Computed values

PET-OMAD-S (machine-learned potential) gives half-Heusler SnAlLi (space group F-43m) a shear modulus (Hill average) of 28.33 GPa, a Young's modulus (Hill average) of 69.99 GPa, an elastic constant C11 of 72.63 GPa, an elastic constant C12 of 29.81 GPa, an elastic constant C44 of 34.17 GPa and a Poisson's ratio (Hill average) of 0.235.